Computed values

Formula  Space group  Case  Method  Volume [Å³/atom]
GaAlNAs  P-6m2  -  revTPSS  16.6
TaVSe5  I4mm  8 GPa  CHGNet 0.3.0 (machine-learned potential)  22.6